Formula; Symmetry; System; Functional; Remark; Result
NaBa2O6Cl; Fm-3m; -; PBE0@PBE; -; calculated band gap 3.7 eV
O4OsRb3; #139; -; MACE-MPA-0 (machine-learned potential); -; "shear modulus (Hill average) 13.51 GPa; Young's modulus (Hill average) 35.78 GPa; elastic constant C11 67.92 GPa; elastic constant C12 41.99 GPa; elastic constant C13 21.49 GPa; elastic constant C33 33.58 GPa"
Sc2SbS; Pmmn; -; HSE06; -; calculated band gap 0.0 eV
ordered GeS0.5Te0.5; #160; -1.5% equibiaxial strain in (0001); optB88-vdW; -; lowest optical phonon at the zone centre (negative if imaginary) 61.69 cm⁻¹
CaNiCoC2; I-4m2; -; HISS; -; "density of states within about 0.2 eV of the Fermi level 0.280 states/eV per atom; shear modulus (Hill average) 67.97 GPa; Young's modulus (Hill average) 177.6 GPa; elastic constant C11 343.8 GPa; elastic constant C12 93.60 GPa; elastic constant C13 69.03 GPa"
Ge2Ni2RuTi; #99; -; r2SCAN; without LO-TO splitting; top optical phonon 314 cm⁻¹
AgCl6Fr2; #225; pressurized to 4.5 GPa; r2SCAN; -; density of states within about 0.2 eV of the Fermi level 0.346 states/eV per atom
F4H2InK3; #12; -; r2SCAN; doubtful; mean electron mass 1.51 electron masses
GaLuO3; #160; -; MACE-MPA-0 (machine-learned potential); -; volume 13 Å³ per atom
Ba3O9Ti2Zr; #38; -1% equibiaxial strain in (001); LAK; -; calculated band gap 2.7 eV
Hf2Ir2Co2SnAl; P-4m2; -; MS0; -; "density of states within about 0.2 eV of the Fermi level 0.245 states/eV per atom; spin polarisation near the Fermi level 99.99 %; largest spin moment on one atom 1.536 μB"
Cd3HgSeS3; Amm2; -; HSE03; -; calculated band gap 1.1 eV
Ga5H9; #107; -; PBEsol+D3(BJ); -; calculated band gap 2.5 eV
ordered V3Te0.5Se0.5; #143; pressurized to 12 GPa; PBEsol; -; density of states within about 0.4 eV of the Fermi level 0.577 states/eV per atom
ordered Mg0.4Cd0.4Zn0.2Te; #44; -; AK13; -; "onset of strong absorption (10 per μm) 3.212 eV; reflectance at 589 nm 18.62 %; refractive index at 589 nm 2.518; extinction coefficient at 589 nm 0.000; refractive index at 193 nm 2.229; extinction coefficient at 193 nm 2.188"
O5Ti4; #87; uniaxially strained by +3% along [001]; HSE06; -; calculated band gap 0.0 eV
Al8Fe4Hf; #139; pressurized to 5 GPa; HSE06; -; "density of states within about 0.4 eV of the Fermi level 0.319 states/eV per atom; spin polarisation near the Fermi level -21.64 %; largest spin moment on one atom 2.497 μB"
PtSe6Ti2; #12; pressurized to 4.5 GPa; r²SCAN+D3(BJ); -; density of states within about 0.2 eV of the Fermi level 0.125 states/eV per atom
α-NiMoO4; C2/m; -; r2SCAN; doubtful; hole mass (harmonic mean over directions) 2.729 m_e
Ag2O3; #43; -2% equibiaxial strain in (100); PBEsol; -; mean electron mass 0.91 electron masses
InSnBi; Pnma; +1.5% biaxial strain in the (010) plane; r2SCAN; -; "lattice constant a 9.813 Å; lattice constant b 3.239 Å; lattice constant c 11.32 Å; density 8.168 g/cm³; mean distance to the nearest neighbour 3.195 Å; shortest distance from Bi to its first shell of neighbours 3.173 Å"
As2In3Sb; #164; uniaxially strained by -2.4% along [0001]; HSE06; -; density of states within about 0.2 eV of the Fermi level 0.361 states/eV per atom
B3GaN4; #44; -; GFN1-xTB (tight binding); doubtful: it relaxed to a cell whose proportions differ from the given one's by over 8%; volume 12 Å³ per atom
CuO8V3; #12; +0.5% equibiaxial strain in (010); PBEsol+DMFT; -; calculated band gap 0.0 eV